First-principles data

r2SCAN+U predicts that Cd₂NiTeO₆ (P2₁/c, monoclinic) has a Cd 4d orbital occupancy per atom of 9.9, an occupied Cd 4d band center relative to the valence band maximum of -6.37 eV, a Ni 3d orbital occupancy per atom of 8.2, an occupied Ni 3d band center relative to the valence band maximum of -2.60 eV, a Te 5s orbital occupancy per atom of 0.7 and an occupied Te 5s band center relative to the valence band maximum of -9.70 eV.
r2SCAN predicts that La₂ScPd₃Ge₄ (P4̄m2, tetragonal) has a La 5d orbital occupancy per atom of 2.0, an occupied La 5d band center relative to the Fermi level of -2.41 eV, a La 4f orbital occupancy per atom of 0.2, an occupied La 4f band center relative to the Fermi level of -1.58 eV, a Sc 3d orbital occupancy per atom of 1.7 and an occupied Sc 3d band center relative to the Fermi level of -1.71 eV.
r2SCAN gives La₃GaSn₂ (Pnma, orthorhombic) a Ga 4p orbital occupancy per atom of 2.1, an occupied Ga 4p band center relative to the Fermi level of -2.42 eV, a Sn 5s orbital occupancy per atom of 1.3, an occupied Sn 5s band center relative to the Fermi level of -7.19 eV, a Sn 5p orbital occupancy per atom of 2.8 and an occupied Sn 5p band center relative to the Fermi level of -1.87 eV.
r2SCAN predicts that CuNiCoS₄ (Imma, orthorhombic) has a S 3p orbital occupancy per atom of 4.6 and an occupied S 3p band center relative to the Fermi level of -4.23 eV.
r2SCAN gives Sr₂RhAu₃Sn₄ (P4̄m2, tetragonal) a Rh 4d orbital occupancy per atom of 8.6, an occupied Rh 4d band center relative to the Fermi level of -2.05 eV, an Au 5d orbital occupancy per atom of 9.7, an occupied Au 5d band center relative to the Fermi level of -5.18 eV, a Sn 5s orbital occupancy per atom of 1.6 and an occupied Sn 5s band center relative to the Fermi level of -7.57 eV.
r2SCAN gives ScZrPtGa (Amm2, orthorhombic) a Sc 3d orbital occupancy per atom of 1.7, an occupied Sc 3d band center relative to the Fermi level of -2.23 eV, a Zr 4d orbital occupancy per atom of 3.0, an occupied Zr 4d band center relative to the Fermi level of -2.08 eV, a Pt 5d orbital occupancy per atom of 8.9 and an occupied Pt 5d band center relative to the Fermi level of -3.85 eV.
r2SCAN+rVV10 gives Na₃CePa₂Te₆ (C2/m, monoclinic) a Ce 5d orbital occupancy per atom of 1.9, a Ce 4f orbital occupancy per atom of 1.2, an occupied Ce 4f band center relative to the Fermi level of -0.68 eV, a Pa 6d orbital occupancy per atom of 2.5, a Pa 5f orbital occupancy per atom of 1.9 and an occupied Pa 5f band center relative to the Fermi level of -0.76 eV.
r2SCAN gives MgIr₂O₆ (P4₂/mnm, tetragonal) an Ir 5d orbital occupancy per atom of 6.4, an occupied Ir 5d band center relative to the Fermi level of -4.15 eV, an O 2p orbital occupancy per atom of 4.9 and an occupied O 2p band center relative to the Fermi level of -4.20 eV.